First-principles data

1. Na2Ag2US4 in C2/m, No. 12: r²SCAN calculated smallest valence-to-conduction band separation at the same k-point 0.65 eV, calculated band gap including spin-orbit coupling 0.46 eV
2. Sr2PbZrO6 in P21/c: HSE calculated smallest valence-to-conduction band separation at the same k-point 4.07 eV, calculated band gap including spin-orbit coupling 3.78 eV, calculated minimum direct band gap with spin-orbit coupling 4.09 eV
3. CdGa$_{2}$Se$_{2}$S$_{2}$ in C2: r2SCAN+rVV10 calculated smallest valence-to-conduction band separation at the same k-point 2.26 eV
4. Sr4Ir6O19 in I23: HSE calculated smallest valence-to-conduction band separation at the same k-point 0.56 eV